DFT results

| Compound | Space group | System | Theory | Remark | Result |
|---|---|---|---|---|---|
| Ca2AgIn | Pmma | (001) face, 10.5 Å film | r²SCAN | doubtful | density of states N(E) averaged over approximately E_F ± 0.2 eV 0.717 states/eV per atom |
| MgZr2 | - | film with its surfaces parallel to the (10-11) planes, about 14 Å thick, with Ca for the outermost Mg | PBEsol | - | E_vac − E_F 3.42 eV |
| kermesite (antimony oxysulfide) | - | two-dimensional (2D) nanosheet, 1 layer | BLYP+D3 | - | IP 4.88 eV |
| MnFe2PdNi2 | - | film with its surfaces parallel to the (110) planes, about 7 Å thick, with Co for the outermost Mn | HSE06 | - | magnetization M 1.88 μB/atom |
| Y3ScAl4 | P4/mmm | (110) face, 7.4 Å film | r2SCAN+D3(BJ)-ATM | - | E_vac − E_F 3.72 eV |
| Au5Ag5Sn2 | C2/m | - | SOGGA11 | - | density of states N(E) averaged over approximately E_F ± 0.4 eV 0.284 states/eV per atom |
| MgSe2 | R-3m | neutral point defect Se_Mg, 24-atom cell, Se-rich | PBEsol | doubtful: the cell's symmetry or starting geometry may have kept it from a lower structure | formation energy 1.40 eV |
| Au4SiGeO6 | P1 | - | SCAN | doubtful: it includes the strain energy of another functional's geometry | mixing enthalpy with respect to Cc Au2GeO3 and Cc Au2SiO3 3.460 meV/atom |
| Ti3Nb2Cr2 | C2/m | - | HSE06 | - | ΔH_f 0.38 eV per atom |
| Ba2ZnIn | Fm-3m | (110) face, 8.7 Å film | HSE06 | - | E_vac − E_F 2.74 eV |
| MgMnAu2 | - | (110) film, about 9 Å thick, with Al for the outermost Mg | PBEsol | - | mean nearest-neighbour distance 2.720 Å; vertical height h between the lowest and highest atoms 6.746 Å; distance from a substituted site to the nearest host atom in the film 2.682 Å |
| LaAu2ZnAl | F222 | - | r²SCAN | - | atomic volume 21.0 Å3/atom |
| Ta3Mo2 | R-3m | neutral Mo vacancy, 35-atom cell | LDA | - | density of states N(E) averaged over approximately E_F ± 0.4 eV 0.756 states/eV per atom |
| CoCrFeO4 | Imma | point defect Ni_Fe, 1 in 4 | r2SCAN+rVV10 | not the ground state; doubtful: it includes the strain energy of another functional's geometry | ΔE_sub 1.59 eV |
| Ta3V | Fm-3m | (110) face, 6.8 Å film | MVS | - | E_vac − E_F 4.99 eV |
| Ba2Au3Zn4Ge | P-4m2 | neutral Zn vacancy (site 2 of 3), 30-atom cell, from the pure elements | HSE06 | doubtful: it includes the strain energy of another functional's geometry | formation energy 0.63 eV |
| Ba2CuZnO4 | P4/mmm | point defect Li_Cu, 1 in 4 | MACE-MPA-0 (machine-learned potential) | - | ΔE_sub -1.91 eV |
| 413 MAX phase Ti4AlN3 | - | point defect Mn_Ti (3-fold site), 4.17% Mn | vdW-DF-C09 | doubtful: the moment doesn't fit the electron count, so bands are partly filled on this k-mesh | total magnetization of the cell 1.988 Bohr magnetons; largest on-site spin moment 1.860 Bohr magnetons |
| LiMgSc8Ag2Zn4 | P2/m | - | r²SCAN | - | average distance from Mg to its 14 nearest neighbors 3.137 Å; average distance from Li to its 14 nearest neighbors 3.109 Å |
| Ga2SeS | - | sheet | HISS | - | theoretical maximum bandgap in the neighbourhood of the Fermi energy 3.374 eV; theoretical HOMO-LUMO gap 3.374 eV |
| HfIrIn | P-62m | (10-10) surface, 15.5 Å film | vdW-DF3-opt1 | - | E_vac − E_F 4.42 eV |
| Hf2ZnC | P63/mmc | (10-10) face, 8.4 Å film | r²SCAN | - | E_vac − E_F 3.78 eV |
| MgZn3STe3 | Pm | - | PBEsol | - | ΔH_f -0.56 eV per atom |
| MnTe2S6 | C2/m | sheet, 2 layers | rVV10 | - | magnetization M 0.33 μB/atom |
| ScGe2 | Cmcm | Ga substituting for Ge (next to 2 Ge and 6 Sc), 1 in 36 | PBEsol | - | ΔE_sub 0.44 eV |
| CsKCd2Sb2 | P-3m1 | point defect Ag_Cd, 1 in 8 | mBEEF | doubtful | total magnetization of the cell 0.355 Bohr magnetons; largest on-site spin moment 0.033 Bohr magnetons |
| Hf3Si2 | - | (101) film, about 8 Å thick, with Ta for the outermost Hf | PBEsol | - | E_vac − E_F 4.09 eV |
| HfNb2Mo | P4/mmm | - | HSE06 | - | theoretical electronic band gap 0.00 eV |
| Ag5CuAl4 | Pm | point defect Mg_Ag (site 4 of 5), 1 in 20 | r2SCAN+SOC | - | density of states N(E) averaged over approximately E_F ± 0.4 eV 0.246 states/eV per atom |
| Hg2PCl2 | C2/m | Cu substituting for Hg (next to 1 Cl and 1 P), 1 in 12 | PET-OMat-S (machine-learned potential) | - | ΔE_sub 0.46 eV |
| Pd2Sn4Sb | R-3m | - | PBEsol | - | density of states N(E) averaged over approximately E_F ± 0.4 eV 0.447 states/eV per atom |
| Co2NiCu3 | P3m1 | - | SevenNet-0 (machine-learned potential) | - | single-crystal elastic constant C44 29.74 GPa; Poisson's ratio (Hill) 0.375; aggregate compressional wave velocity V_P 4.953 km s⁻¹; transverse acoustic velocity v_T in polycrystalline form 2.217 km s⁻¹; Debye temperature (elastic) 331.4 K |